First-principles data

r2SCAN predicts that Ba₂BiO₄ (I4/mmm, no. 139) has a plasma frequency of 2.81 eV, a Fermi velocity v_F (rms) of 7.28 ×10⁵ m/s, an electrical resistivity times electron MFP of 45.2 ×10⁻¹⁶ Ω m², a min. plasma freq. of 0.15 eV, a maximum plasma energy ħω_p of 3.43 eV and a resistivity scaling figure of merit ρλ for the best axis of 30.2 ×10⁻¹⁶ Ω m².
r2SCAN+U gives Mn₂MoO₆ (P4₂/mnm, no. 136) a modulus of rigidity (G) of 73.8 GPa, a Young's modulus of 196 GPa, a Poisson's ratio σ of 0.33, a density of 5.39 g/cm³, a bulk modulus (K) of 175 GPa and a universal anisotropy of 0.91.
r2SCAN gives H₂Na₂Pd (I4/mmm, no. 139) (remark: metallic, and in good metals electrons carry most of the heat) a ratio of bulk to shear moduli (K/G) of 1.52, a compressional wave velocity of 3.96 km s⁻¹, a shear-wave speed c_s of 2.35 km s⁻¹, an average elastic wave velocity v_m of 2.60 km s⁻¹, a Debye temperature (Θ_D) of 320 K and a minimum lattice thermal conductivity κ_min of 0.82 W/mK.
r2SCAN gives MnNi4 (Immm) a σ_abs/V for a small spherical nanoparticle in water at λ = 400–700 nm of 14 μm²/μm³ and a σ_abs/V for a small spherical nanoparticle in water at λ = 700–1350 nm of 4.2 μm²/μm³.
HSE06 predicts that Ce₄H₄N₅Th (I4̄, no. 82) has a calculated smallest direct gap of 0.45 eV and a calculated SOC-corrected band gap of 0.30 eV.
r2SCAN gives Al₄GaPt (I4₁/amd, no. 141) a resistivity–mean free path product along the worst axis of 17.1 ×10⁻¹⁶ Ω m².
r2SCAN+U predicts that B₂Ba₂FeO₆ (P1̄, no. 2) has a V/N of 12.8 Å^3/atom.
r2SCAN+rVV10 shifted to the HSE06 gap gives CdKPS₄ (P2₁/m, no. 11) a 589 nm refractive index for polarization 29° off the c-axis of 2.23, a n (E ∥ b, λ = 589 nm) of 2.26 and a 589 nm refractive index along an indicatrix axis inclined at 12° to a of 2.36.